| Crystal | Symmetry | Theory | Remark | Highest zone-center phonon frequency [cm-1] |
|---|---|---|---|---|
| Cd<sub>2</sub>STe | P3m1 | PBEsol | without LO-TO splitting | 258 |